Calculations on CaAg2In3 (Immm) with DFT-r2SCAN yield an imaginary part of the interband dielectric function at 0.5 eV of 80, an imaginary part of the interband dielectric function at 0.75 eV of 52, an imaginary part of the interband dielectric function at 1 eV of 46, an imaginary part of the interband dielectric function at 1.25 eV of 53, an imaginary part of the interband dielectric function at 1.5 eV of 37 and an imaginary part of the interband dielectric function at 2 eV of 18.